La2PbSnO6 (R-3) | GGA-PBEsol | hole effective mass (harmonic mean over directions) 1.726 mₑ | Voigt–Reuss–Hill shear modulus 41.13 GPa | Hill-averaged Young's modulus 107.6 GPa | elastic stiffness constant C11 199.2 GPa | elastic stiffness constant C12 104.3 GPa
Ba3Sc4O9 (R-3) | r²SCAN | hole effective mass (harmonic mean over directions) 1.395 mₑ